rev-vdW-DF2 predicts that NH2NH on the methylcyclopentadienyl-modified Ir(111) slab (initial MeCp surface density 1.9 per nm²) (1.61 nm² cell) (remark: this method missed its lab check on clean surfaces; the clean surface's cell may differ in width) has a ΔE_ads relative to the clean surface (positive = weaker adsorption) of 0.53 eV. LAK with a full core hole on r2SCAN geometries predicts that an O atom (neighbours Ga at 1.83 Å (which has 5 O), In at 2.09 Å (6 O), In at 2.24 Å (6 O)) in amorphous InGaO_x (In/Ga = 1/1) (defect-free, quenched sample 4, 1 eV broadening, energy scale calibrated to ZnO's measured peak) (remark: not checked against measurements; a learned potential made the glass) has a cross section at the 1st of 3 maxima in the O K-edge NEXAFS spectrum of 0.92 Mb, an O K-edge XANES peak height (absolute cross section, 2nd of 3 peaks) of 0.85 Mb and a peak absorption cross section σ_peak at the oxygen K edge (3rd peak out of 3) of 0.37 Mb. rev-vdW-DF2 predicts that the reaction Mo((CH3)3CN)2(N(CH3)2)2* → Mo((CH3)3CN)2(N(CH3)2)* + N(CH3)2* on Mo(110) precovered with 9.1 NH per nm² (1.75 nm² cell) (remark: this method missed its lab check on clean surfaces' barriers; the layer rearranges into a higher form than its reference, and a lower one may exist) has a transition-state energy relative to the gas-phase reactant of -0.23 eV. r2SCAN predicts that a Zn atom (bonded to 4 O and 1 H; to 3 O without the defect; 2.02 Å from the defect) at an O vacancy holding one H (charge +1; as H on metal; the missing O was bonded to 1 Ga and 2 Zn; nearest metals Zn at 1.9 Å, Zn at 2.1 Å, Ga at 2.1 Å, Zn at 2.8 Å and In at 3.3 Å) in InGaZnO4 in the amorphous phase (remark: such values missed their lab check; a learned potential made the glass; includes a lasting rearrangement of the glass) has a C_Q(⁶⁷Zn) of 17.5 MHz and a η (EFG) of 0.57. r2SCAN+rVV10 gives a loss peak (mostly the O-C stretch of CH3 bonded to O) in the infrared difference spectrum (after less before, reacting groups only, field normal to the surface, 20 cm-1 line width) of the step OMe* + H* → MeOH (earlier: MeOH dissociates at a bond to H) on pristine Ru(0001) (1.0 nm² cell) (remark: not checked against measurements; the product may have lower forms) a loss of infrared intensity per cell, expressed as that of a single line of equal height of 58 km/mol. B3LYP-D4/C-PCM predicts that the transition state in the aqueous cleavage of the Si-O bond of Si(CH3)3-OSi(OH)3 (a cluster model of a silylated oxide or low-k film) by HF with HCl (3 further explicit waters, etchant at 1 mol/L, its parts already together, direct path with no adduct; at this point: Si-F forms, Si-O breaks and 2 H transfers) has a d(Si–O) for the bond to the leaving group of 1.945 Å, an imaginary frequency magnitude of 267 cm-1, a forming Si–F bond distance of 2.137 Å and a bond angle between the attacking and departing groups of 174 deg. transition-state theory on r2SCAN+rVV10 predicts that the reaction [C2H6N]* + MoO2Cl2 → Cl* + [C2H6N]MoO2Cl at a full inhibitor layer of (dimethylamino)trimethylsilane (bound by SiMe3(NMe2) → SiC3H9* + C2H6N*; 0.7 per nm²) on amorphous SiO2 after drying, with exposed, strained Si and a free OH coverage of 1.4 per nm² (1.45 nm² cell, gas at 10 Pa) (remark: not checked against measurements; one patch of a glass that a learned potential made; the slab has a lower form; with estimated vibrations) has a base-10 logarithm of the per-site net rate in s⁻¹ at 250 °C, assuming no competing reactions of -12.2, a base-10 logarithm of the per-site net rate in s⁻¹ at 400 °C, assuming no competing reactions of -9.5 and a base-10 logarithm of the per-site net rate in s⁻¹ at 550 °C, assuming no competing reactions of -7.8. LAK on r2SCAN geometries predicts that an O atom (bonded to 1 In and 2 Zn; 3.60 Å from the defect) at interstitial H (charge -1; as H on metal; nearest metals Zn at 1.6 Å, In at 2.1 Å, Zn at 2.6 Å, Zn at 3.2 Å and Zn at 3.2 Å) in amorphous In-Zn oxide (In:Zn = 1:5) (remark: such values missed their lab check; a learned potential made the glass; usually not the lowest form at this charge; the sign means little, as η is near 1) has a nuclear quadrupole coupling constant C_Q of ¹⁷O of 3.39 MHz.